When gaseous TiCl4(SMe2) (name: tetrachloro(dimethyl sulfide)titanium) is calculated with binary-encounter-Bethe (BEB) theory on G0W0 levels//ωB97X-D3(BJ) (remark: not checked against measurements), the total EI cross section (12 eV) is 0.673 Å², the total EI cross section (15 eV) is 4.18 Å², the total EI cross section (20 eV) is 10.8 Å², the total EI cross section (30 eV) is 19.7 Å², the total EI cross section (50 eV) is 26.4 Å² and the total EI cross section (70 eV) is 27.5 Å². When the reaction (CH3)2NNH2* → CH3N(CH2)NH2* + H* on Ru(0001) precovered with 0.6 cymene per nm² (1.59 nm² cell, cymene: p-cymene) is calculated with harmonic transition-state theory on RPBE//rev-vdW-DF2 (remark: may be too fast, as any rise to the separated fragments isn't counted), the lg(k_fwd/s⁻¹) at 200 °C is 6.6, the lg(k_fwd/s⁻¹) at 300 °C is 7.7 and the lg(k_fwd/s⁻¹) at 400 °C is 8.4. When As on Ge's site next to a vacancy of Ge in diamond-cubic Ge (space group Fd-3m) (in its lowest form at each charge) is calculated with DD-r2SCAN, the P_min (q = -2, E_F at VBM), lowest principal value of the elastic dipole tensor P_ij (P > 0 for expansion) is -13.7 eV, the middle eigenvalue of the elastic dipole tensor, charge state -2, E_F at the valence band maximum (positive for lattice expansion) is -5.2 eV and the maximum eigenvalue of the elastic dipole tensor P_ij for q = -2 and E_F = E_VBM (positive = expansive) is -3.2 eV. When SiCl4(ads) → SiCl3(ads) + Cl(ads) on Si-terminated NiSi2(111), PF3-precovered at 1.7 nm⁻² (in-plane cell area 1.15 nm²) is calculated with optB88-vdW//rev-vdW-DF2 (remark: the same calculation in rev-vdW-DF2 missed its lab check on clean surfaces' barriers; only an estimate, as no saddle converged), the activation energy (E_a) relative to the adsorbed reactant state is 0.46 eV and the transition-state energy relative to that on the clean surface, both referenced to the gas phase is -0.26 eV. When the band of the O-H stretch of OH bonded to Si (one mode per cell) at the reacting site before the step Ga-O-H* + HfCl4 → Ga-O-HfCl3* + HCl (earlier: GaMe3 binds at O-H and loses Me as CH4, then H2O replaces the grafted group's Me with OH, releasing CH4 (twice)) on α-cristobalite SiO2(101) slab bearing 4.9 single silanols (≡Si-OH) per square nanometer of surface (in-plane cell area of 1.6 nm²) is calculated with GGA-PBEsol (remark: such values missed their lab check in r2SCAN+rVV10; another conformer than in r2SCAN+rVV10), the ν̃_harm is 3606 cm⁻¹. We ran r2SCAN ΔSCF on HSE06 geometries on an O atom (bonded to 2 Hf at 1.90 to 1.92 Å with an angle of 141°; 2.7 Å from the defect's centre; 0.7 Å into the monoclinic HfO2 from the interface) at an O vacancy (charge 0; 3.4 Å into the monoclinic HfO2 from the interface) in a stack of monoclinic HfO2(001) on amorphous SiO2 (remark: atoms' shifts narrowly missed their lab check; one small model of the interface) and found that its ΔBE (O 1s, same atom, with defect minus without) is -0.04 eV. We ran HSE on interstitial H next to interstitial H in ZrSiO4 (space group I41/amd) (charge -1, spin 1/2, about C1 symmetry, nucleus: Zr with 8 O at 2.15 to 2.30 Å and 2 H at 2.29 to 2.46 Å, 3.63 Å from the atom with the most spin) (remark: hardly checked against measurements for such a metal; this charge is never the stable one; the orbital term is left out, and may be large; the isotropic part lacks core polarization) and found that its ⁹¹Zr anisotropic hyperfine coupling constant b (A∥ = a + 2b) is 3.97 MHz. We ran RPBE on r2SCAN geometries on an Hf atom inserted into amorphous Ru50Zr50 (largest interstitial voids as initial sites, relaxed, arithmetic mean over sites) (remark: not checked against measurements; a learned potential made the glass; other atoms move most in some hops) and found that its solution energy at the saddle point of the lowest-barrier hop, relative to bulk Hf is 1.04 eV. We ran r2SCAN on HSE06 geometries on a carbon–hafnium defect pair (C_Si–Hf_Si) in β-silicon nitride (charge +1, spin 1/2, about C1 symmetry, nucleus: Hf with 5 N at 1.99 to 2.78 Å, part of the defect, 3.22 Å from the atom with the most spin) (remark: the isotropic part lacks core polarization) and found that its ¹⁷⁷Hf isotropic hyperfine parameter a_iso is -6.53 MHz and its axial part (A∥ − A_iso)/2 of the ¹⁷⁷Hf hyperfine tensor is -0.38 MHz. When the reaction H2* → 2 H* on Al/Cu-terminated θ-CuAl2(101) is calculated with harmonic transition-state theory on rev-vdW-DF2 (remark: this method missed its lab check on barriers; only an estimate, as no saddle converged), the lg(k_fwd/s⁻¹) at 200 °C is 3.5, the lg(k_fwd/s⁻¹) at 300 °C is 4.6, the lg(k_fwd/s⁻¹) at 400 °C is 5.3, the log₁₀(k_−1/s⁻¹), reverse step, per site with θ = 1 for each reacting adsorbate, T = 300 °C is 3.9 and the log10 of the reactive sticking probability at 300 °C is -6.8. When interfacial La in the Cu(111)/Si3N4(0001) coincidence interface (beta polymorph of Si3N4) (areal solute density 1/0.50 nm⁻², commensurate 9:1 surface cells, θ = 0°, ε(Si3N4) = -0.3%, -0.3%) is calculated with RPBE (remark: the same calculation in r2SCAN missed its lab check; an idealized interface, with no sites tried inside the Si3N4; the conductor would break within itself first; the fracture surfaces are metastable; includes a transfer of charge that parted faces wouldn't have), the Rice-Wang change in work of separation per solute atom, solute on the Si3N4 fracture surface (negative if embrittling) is -1.27 eV. We ran collision-limit rate theory on CCSD(T)//ωB97X-D3(BJ) on the gas-phase ligand exchange AlH(CH3CH(CH3)O)(CH3) + BH3 → AlH2(CH3CH(CH3)O) + BH2CH3 (remark: not checked against measurements; no saddle was found, and the real rate may be far lower; the pair may be trapped as a complex) and found that its decadic logarithm of an upper limit on the reaction rate constant in cm³ per molecule per second at 100 °C in the high-pressure limit is -9.2, its decadic logarithm of an upper limit on the reaction rate constant in cm³ per molecule per second at 200 °C in the high-pressure limit is -9.2, its decadic logarithm of an upper limit on the reaction rate constant in cm³ per molecule per second at 300 °C in the high-pressure limit is -9.1 and its decadic logarithm of an upper limit on the reaction rate constant in cm³ per molecule per second at 400 °C in the high-pressure limit is -9.1. We ran r²SCAN on a Zn atom (bonded to 4 O; to 5 O without the defect; 2.67 Å from the defect) at interstitial H (charge -1; as a hydroxyl; nearest metals Zn at 2.5 Å, Zn at 2.7 Å, Zn at 2.8 Å, Zn at 2.8 Å and Ga at 3.0 Å) in a-In–Ga–Zn–O with cation ratio In:Ga:Zn = 1:1:4 (remark: not checked against measurements; a learned potential made the glass; metals trap two of the electrons, and in HSE06 such forms are almost never as stable as charge +1; without the cell's charged background, about 0.2 eV higher per unit of positive charge; with the core hole its sign may differ) and found that its initial-state zinc 1s core-electron binding energy minus its mean value in the film without defects is 0.23 eV and its initial-state chemical shift of the Zn 1s XPS binding energy from the same atom's defect-free value is 0.11 eV. We ran DD-PBE0 on interstitial O in amorphous InGaZnO4 (cooled at 3 K/ps) (at a site where it rests at charge 0 as a peroxide ion, with O bonded to Zn at 2.08 Å, Ga at 2.20 Å, Zn at 2.21 Å, and O bonded to Ga at 1.93 Å, In at 2.20 Å) (remark: a learned potential made the glass; not checked against measurements, and a related check on crystals missed; a single hole may be bound too weakly; one site in one model; includes a lasting rearrangement of the glass) and found that its U_eff is -0.65 eV. When a C atom (bonded to 3 H and N; C-N 1.45 Å; one of 4 alike) of intact adsorbed ZrCp(NMe2)3 on dimerized Si(100) (2×1) with a monolayer of F, one on each dimer atom (areal coverage of 0.85 per square nanometer) is calculated with PBEsol ΔSCF on r2SCAN+rVV10 geometries (remark: not checked against measurements; at best metastable, as a reacted form is lower), the C 1s core-level shift (CLS) referenced to C with 3 H and one N as bonded neighbors in an isolated ZrCp(NMe2)3 molecule is 0.62 eV. When the gas-phase dissociation MoCpBr2 → MoBr2 + Cp is calculated with CCSD(T)//ωB97X-D3(BJ) (remark: not checked against measurements), the BDE at 0 K is 4.03 eV. We ran PBEsol on r2SCAN geometries on an osmium substitutional on silicon in orthorhombic rhodium silicide (space group Pnma, orthorhombic) (remark: not checked against measurements) and found that its Os impurity formation energy, referenced to bulk Os and bulk Si is 4.67 eV. When the reaction 5 Ti(CH3)Cl3(g) + 18 SiH4(g) → Ti5Si3(s) + 15 SiH3Cl(g) + 11 H2(g) + 5 CH4(g) is calculated with optB88-vdW//rev-vdW-DF2 (remark: this method missed its lab check, putting depositions too far uphill), the reaction energy without zero-point or thermal corrections is -2.22 eV, the ΔG at 200 °C with each gas at 1 bar is -5.82 eV, the ΔG at 300 °C with each gas at 1 bar is -6.61 eV and the ΔG at 400 °C with each gas at 1 bar is -7.43 eV. When Cu randomly substituted for Al in cubic aluminum (space group Fm-3m, cubic) (N_defects/N_sites = 5.8/100) is calculated with LDA on PBEsol geometries, the electronic density of states at the Fermi energy, N(E_F) is 0.37 states/(eV atom). We ran r²SCAN on a Ga atom (bonded to 4 O; 3.94 Å from the defect) at an O vacancy holding one H (charge -1; as H on metal; the missing O was bonded to 3 Ga; nearest metals Ga at 1.7 Å, Ga at 1.7 Å, Ga at 1.7 Å, Ga at 3.5 Å and Ga at 3.7 Å) in amorphous In-Ga-Zn oxide (In:Ga:Zn = 1:4:1) (remark: not checked against measurements; a learned potential made the glass; metals trap two of the electrons, and in HSE06 such forms are almost never as stable as charge +1; without the cell's charged background, about 0.2 eV higher per unit of positive charge; with the core hole its sign may differ) and found that its initial-state gallium 1s core-electron binding energy minus its mean value in the film without defects is 0.00 eV and its initial-state chemical shift of the Ga 1s XPS binding energy from the same atom's defect-free value is 0.11 eV. When polar orthorhombic (Pca21) HfO2 with Gd on 6.25% of the cation sites and compensating vacancies on 1.56% of the O sites ((001) film at +3% biaxial strain, one quasi-random Hf30Gd2O63 cell, uniform polarization reversal with oxygen crossing the cation planes, through Pbcm) is calculated with LDA (remark: not checked against measurements), the activation barrier for ferroelectric switching is 153.0 meV per formula unit, the energy of the switched state relative to the initial state, with the dopant sites unchanged is 4.6 meV per formula unit and the P_s = ΔP/2 along the c axis is 69.3 μC cm⁻². When a shorted parallel-plate capacitor made of (0001)-oriented WZ Zn0.67Mg0.33O and (111)-oriented, hafnium-terminated HfN electrodes (8-cation-plane film, zigzag-chain ordered alloy, rock-salt HfN electrodes strained in-plane to match the film, single domain, plane 1 at the interface that P points away from) is calculated with r2SCAN+rVV10 (remark: not checked against measurements; an interface reacted), the cation ⟨q_Bader⟩ in cation layer 7 is 0.94 e and the cation ⟨q_Bader⟩ in cation layer 8 is 0.51 e. When a calcium–nitrogen defect pair (Ca_Zr–N_O) in m-zirconia (most favourable atomic arrangement for each defect charge) is calculated with HSE (remark: the supercell may bias an open shell's anisotropy; not checked against measurements), the P_min (q = +2, E_F at VBM), lowest principal value of the elastic dipole tensor P_ij (P > 0 for expansion) is 6.8 eV, the middle eigenvalue of the elastic dipole tensor, charge state +2, E_F at the valence band maximum (positive for lattice expansion) is 16.1 eV and the maximum eigenvalue of the elastic dipole tensor P_ij for q = +2 and E_F = E_VBM (positive = expansive) is 21.6 eV. We ran DD-PBE0 on HSE06 geometries on Ge on Y's site next to Hf on Y's site in cubic Y2O3 (space group Ia-3) (charge -1, spin 1/2, on the Y site with 6 O at a mean 2.28 Å and the Y site with 6 O at a mean 2.28 Å, about C1 symmetry, nucleus: O with 1 Hf at 2.05 Å and 2 Y at 2.26 to 2.27 Å, 3.18 Å from the atom with the most spin) (remark: the sign means little, as η is near 1) and found that its ¹⁷O C_Q is 0.97 MHz. We ran HISS + one-dimensional multiphonon theory with HSE06 coupling on a sulfur–vacancy defect pair (S_N–Va_Al) in aluminum nitride (spin-polarized, total moment 1 μB at charge state -1 and 0 μB at charge state -2) (remark: from an extrapolated curve; other routes probably dominate; such values missed their lab check badly, and real capture can be far faster) and found that its direct nonradiative multiphonon hole capture cross section at room temperature, initial charge state -2 is 4.6e-22 cm². We ran GGA-PBEsol on perovskite SrZrO3 with 1 substitutional Mg_Zr and 1 V_O in 8 formula units (0 K clamped monodomain response, lowest-energy atomic arrangement found, zero-stress geometry in P1, axes a_pc ≤ b_pc ≤ c_pc) (remark: the same calculation in r2SCAN+rVV10 missed its lab check; the cell is polar, so this may be a frozen ferroelectric's response) and found that its lowest principal static dielectric constant is 26.1, its middle eigenvalue of the static dielectric tensor is 30.4 and its highest principal value of the static permittivity tensor is 36.0. When the ligand transfer F* + Ga(CH3)3 → CH3* + GaF(CH3)2, which hands CH3 to a top In atom (originally bonded to 6 F) on InF3(01-12) surface (surface area of 1.17 nm² per cell) is calculated with r2SCAN+rVV10, the zero-point energy correction to the reaction energy, from separated reactants to separated products is -0.01 eV. When the fragmentation of an isolated Mo(SiH3)F5 molecule into MoF5⁻ and SiH3 upon electron attachment is calculated with CCSD(T)//ωB97X-D3(BJ) (remark: not checked against measurements; some of this molecule's thresholds have a large triples correction), the thermochemical threshold at 0 K is -2.36 eV. We ran r²SCAN on a V_Si-2H complex near the Si4O5N2/Si(001) interface (z = 3.4 Å into Si, with z = 0 at interface 1) (remark: one site in one model; this method missed its lab check) and found that its Si-H bond length, charge state 0 is 1.490 angstrom, its harmonic Si-H stretch wavenumber, charge state 0 is 2141 cm⁻¹, its anharmonic Si–H stretch-mode frequency at charge state 0 is 2043 cm⁻¹, its harmonic ν(Si-D) at q = 0 is 1540 cm⁻¹ and its anharmonic fundamental Si–²H stretch wavenumber, charge state 0 is 1490 cm⁻¹. We ran ωB97M-V//ωB97X-D3(BJ) on gaseous Mo(NCMe)2 (name: bis(acetonitrile)molybdenum) and found that its Mo 4d character of the excess-electron orbital in the relaxed anion is 60 %, its Mo 5s character of the excess-electron orbital in the relaxed anion is 22 %, its N 2p character of the excess-electron orbital in the relaxed anion is 14 % and its rms radius of the added electron's orbital at the anion equilibrium geometry is 1.7 angstrom. When an F atom (bonded to C; one of 3 alike) of intact adsorbed CF3COOH on fluorinated monoclinic HfO2(-111), with 18.3 F per nm² (coverage 0.76 per nm²) is calculated with r2SCAN on r2SCAN+rVV10 geometries (remark: the surface is metastable, as it has a lower form; a bond of the surface opens), the net Bader charge of the fluorine atom in the ground state is -0.65 e, the net Bader charge of the core-ionized fluorine atom, core-hole charge included is 0.08 e and the number of electrons gained by the adsorbate on core-hole formation from Bader analysis, which overestimates the charge transfer is 0.07. We ran r2SCAN on HSE06 geometries on a sulfur substitutional on oxygen in HZO (space group Pc, monoclinic) (polar orthorhombic phase, Hf and Zr in alternate (001) planes, charge +3, spin 1/2, on the O site with 2 Hf and 1 Zr at a mean 2.11 Å, about C1 symmetry, nucleus: O with 1 S at 1.64 Å, 2 Hf at 2.22 to 2.31 Å and 1 Zr at 2.53 Å, 1.64 Å from the atom with the most spin) (remark: this charge is never the stable one) and found that its ¹⁷O C_Q is -9.72 MHz and its spin density integrated over the atom's Voronoi cell is 0.050 electrons.